{"compound": "Ba4Sr3CaTe8", "space_group": "No. 166", "method": "vdW-DF", "remark": "doubtful: it includes the strain energy of another functional's geometry", "formation energy [eV/atom]": -1.98}
{"compound": "InSb3Se6", "space_group": "P21/m", "method": "MACE-MPA-0 (machine-learned potential)", "formation energy [eV/atom]": -0.33}
{"compound": "Nb3V3C4", "space_group": "No. 38", "method": "HSE", "formation energy [eV/atom]": -0.25}
{"compound": "beta-Sn3N4", "space_group": "P63/m", "method": "PBEsol+D3", "remark": "doubtful: it includes the strain energy of another functional's geometry", "formation energy [eV/atom]": 0.16}
{"compound": "LaC8", "space_group": "No. 191", "method": "GGA-PBEsol", "formation energy [eV/atom]": -0.11}
{"compound": "HfTi4S4Se6", "space_group": "No. 156", "method": "HSE06+D3(BJ)", "formation energy [eV/atom]": -1.43}
{"compound": "Ga5Al7", "space_group": "No. 12", "method": "MACE-MPA-0 (machine-learned potential)", "formation energy [eV/atom]": 0.03}
{"compound": "TiMoC", "space_group": "R3m", "method": "PET-OMat-S (machine-learned potential)", "formation energy [eV/atom]": -0.48}
{"compound": "HAlTeO5", "space_group": "C2/c", "method": "SevenNet-0+D3(BJ) (machine-learned potential)", "formation energy [eV/atom]": -1.58}
{"compound": "ZrCu2Zn", "space_group": "No. 225", "method": "WC", "remark": "doubtful: it includes the strain energy of another functional's geometry", "formation energy [eV/atom]": -0.28}
{"compound": "LaH2Cl", "space_group": "No. 166", "method": "PET-OMat-S+D3(BJ) (machine-learned potential)", "formation energy [eV/atom]": -1.38}
{"compound": "MgPbSnS3", "space_group": "No. 156", "method": "PET-OMat-S (machine-learned potential)", "formation energy [eV/atom]": -0.75}
{"compound": "C14 CeOs2", "space_group": "P63/mmc", "method": "r²SCAN", "formation energy [eV/atom]": -0.24}
{"compound": "Ti8AgPdZn2", "space_group": "No. 139", "method": "r²SCAN", "formation energy [eV/atom]": -0.22}
{"compound": "ScNi5Ga7", "space_group": "No. 44", "method": "HSE", "remark": "doubtful: it includes the strain energy of another functional's geometry", "formation energy [eV/atom]": -0.49}
{"compound": "TaNb4Ge3", "space_group": "No. 140", "method": "PET-OMAD-S (machine-learned potential)", "formation energy [eV/atom]": -0.53}
{"compound": "Rb2In3", "space_group": "No. 139", "method": "PBEsol+D3(BJ)", "remark": "doubtful: it includes the strain energy of another functional's geometry", "formation energy [eV/atom]": -0.13}
{"compound": "MnFe7", "space_group": "No. 65", "method": "GGA-PBEsol", "formation energy [eV/atom]": 0.02}
{"compound": "Cr2C", "space_group": "No. 70", "method": "GGA-PBEsol", "formation energy [eV/atom]": -0.02}
{"compound": "Cs4Ca2Cl4I3Br", "space_group": "No. 38", "method": "revTPSS", "remark": "doubtful: it includes the strain energy of another functional's geometry", "formation energy [eV/atom]": -2.09}
{"compound": "AuNiSb", "space_group": "No. 216", "method": "GGA-PBEsol", "formation energy [eV/atom]": -0.10}
{"compound": "ScZrRuFe", "space_group": "F-43m", "method": "MACE-MPA-0 (machine-learned potential)", "formation energy [eV/atom]": -0.39}
{"compound": "Sc3SiSe2", "space_group": "No. 15", "method": "TM", "remark": "doubtful: it includes the strain energy of another functional's geometry", "formation energy [eV/atom]": -1.44}
{"compound": "Sc2RuNi", "space_group": "No. 225", "method": "HSE", "remark": "doubtful: it includes the strain energy of another functional's geometry", "formation energy [eV/atom]": -0.68}
{"compound": "Cs2SiH2F4", "space_group": "C2/m", "method": "GGA-PBEsol", "formation energy [eV/atom]": -2.21}
{"compound": "MoW3Sb6", "space_group": "No. 8", "method": "SOGGA", "formation energy [eV/atom]": 0.13}
{"compound": "TaSn2S3Te3", "space_group": "No. 8", "method": "rev-vdW-DF2", "formation energy [eV/atom]": -0.41}
{"compound": "TiGa3O6", "space_group": "No. 146", "method": "GGA-PBEsol", "formation energy [eV/atom]": -2.12}
{"compound": "CuBSSe", "space_group": "No. 9", "method": "r2SCAN+SOC", "remark": "doubtful: it includes the strain energy of another functional's geometry", "formation energy [eV/atom]": -0.31}
{"compound": "Cd3S2Se", "space_group": "No. 43", "method": "r²SCAN", "formation energy [eV/atom]": -0.80}
{"compound": "orthorhombic PdS2", "system": "sheet, 1-layer-thick film", "method": "r²SCAN", "remark": "doubtful: it includes the strain energy of another functional's geometry", "formation energy [eV/atom]": -0.32}
{"compound": "Zr2Al2Si2C5", "space_group": "No. 166", "method": "HSE", "formation energy [eV/atom]": -0.40}